Within r2SCAN meta-GGA, CaScAuTe3(110) (P21/m, no. 11) (10.9 Å thick film) (remark: doubtful: it includes the strain energy of another functional's geometry) is found to have a surface energy σ of 0.4 J m⁻².
Within DFT-LDA, the (110) surface of CaAuZn3 (Cmcm) (20.5 Å film) (remark: doubtful: it includes the strain energy of another functional's geometry) is found to have a surface energy σ of 1.2 J m⁻².
DyFe4Si2(100) (P42/mnm, no. 136) (7.0 Å thick film) was studied in SevenNet-0 (machine-learned potential), where its surface energy σ equals 1.8 J m⁻².
Ti2RuNi2Al5(101) (P4/mmm, no. 123) (5.7 Å thick film) was studied in MACE-MPA-0 (machine-learned potential), where its surface energy σ equals 2.2 J m⁻².
Within r2SCAN meta-GGA, Rb4Au2O(010) (C2/m, no. 12) (10.8 Å thick film) is found to have a surface energy σ of 0.3 J m⁻².
Within DFT (PBEsol), the (0001) surface of Co2PtNi3 (R-3m) (12.4 Å film) is found to have a surface energy σ of 1.9 J m⁻².
Within r2SCAN+SOC, the (11-20) surface of BaRh2Zn (R3m) (10.9 Å film) is found to have a surface energy σ of 1.2 J m⁻².
Within DFT-LDA, TlSe-type InGaSe2(100) (I4/mcm, no. 140) (4.0 Å thick film) is found to have a surface energy σ of 0.4 J m⁻².
Au5Cu3(110) (P4/mmm, no. 123) (6.0 Å thick film) was studied in MACE-MPA-0 (machine-learned potential), where its surface energy σ equals 1.0 J m⁻².
CuAuO2(10-10) (P63/mmc, no. 194) (12.9 Å thick film) was studied in HSE06 hybrid DFT (remark: doubtful: it includes the strain energy of another functional's geometry), where its surface energy σ equals 0.5 J m⁻².
Within DFT (PBEsol), La3Fe2B2N3(100) (I4/mmm, no. 139) (7.3 Å thick film) is found to have a surface energy σ of 1.6 J m⁻².
HfRuSb(110) (F-43m, no. 216) (13.2 Å thick film) was studied in PET-OMat-S (machine-learned potential), where its surface energy σ equals 1.3 J m⁻².
Within HSE06 hybrid DFT, CsLiSeO4(110) (F-43m, no. 216) (8.6 Å thick film) is found to have a surface energy σ of 0.3 J m⁻².
Within HSE12, the (11-20) surface of SrZrPI (R3m) (8.1 Å film) (remark: doubtful: it includes the strain energy of another functional's geometry) is found to have a surface energy σ of 0.5 J m⁻².
Within optB86b-vdW, the (11-20) surface of SrCaNF (R3m) (10.8 Å film) (remark: doubtful: it includes the strain energy of another functional's geometry) is found to have a surface energy σ of 1.2 J m⁻².
The (010) surface of pucherite (BiVO4) (5.9 Å thick film) was studied in r2SCAN+rVV10, where its surface energy σ equals 0.5 J m⁻².